With DSH, we obtain for RbLi2SbBr6 [#148] (biaxially strained by -0.8% in the (0001) plane) a calculated band gap of 4.97 eV.

With PBEsol, we obtain for Sr2CaGaN3 [P4/mmm] (+1.8% shear strain between [110] and [001]) a calculated band gap of 0.00 eV.

Calculations on Bi2VSbO8 [#82] (external pressure of 20 GPa) with HSE06 yield a calculated band gap of 3.17 eV.

Calculations on CaPtSi2 [#194] (at the lattice parameters of CaNiSi2) with HSE06 yield a calculated band gap of 0.00 eV.